Benchmark for N (R-3c)

Bulk modulus. Calculations give 3.2 GPa with r2SCAN+rVV10. Measurements give 2.98 GPa (hexagonal ε, high-pressure phase, extrapolated to zero pressure, diamond anvil XRD).